Calculated properties

Compound & Case & Method & Remark & Result \\
\hline
Si(100)-(2×1) surface with every surface dimer terminated by one H per atom & etch step (*Si)2(*SiH)SiH + H2O(g) + NH3(g) → (*Si)2(*SiH)Si(OH) + H2(g) + NH3(g) (H2O replacing H, with NH3 as the proton's relay), 1.18 nm² cell & r2SCAN+rVV10 & the saddle may be that of another motion & zero-point correction to the activation barrier (from the adsorbed state) 0.03 eV; zero-point correction to the transition-state energy (relative to the separated reactants) 0.18 eV \\
hydroxylated α-cristobalite SiO2(101) (4.9 OH/nm², single silanols) & etch step (*O)2TiF2 + HF(g) → (*O)TiF3 + *OH (HF breaking the Ti-O back bond; once the site has reacted with 1 HF; Ti in place of the reacting Si atom; the site also has a dative bond to *OH), 1.63 nm² cell & r2SCAN+rVV10 & - & zero-point correction to the activation barrier (from the adsorbed state) -0.08 eV; zero-point correction to the transition-state energy (relative to the separated reactants) 0.00 eV; zero-point correction to the adsorption energy before reaction 0.09 eV; zero-point correction to the reaction energy (from the separated reactants to the product) 0.10 eV \\
otherwise H-covered Si(001)-2×1 & reaction CH3* + H* → CH4(g) (recombinative desorption) at neighbouring atoms of two dimers in one row (Si-CH3 and Ge-H), 2.36 nm² cell & r2SCAN+rVV10 & - & zero-point correction to the activation barrier -0.11 eV \\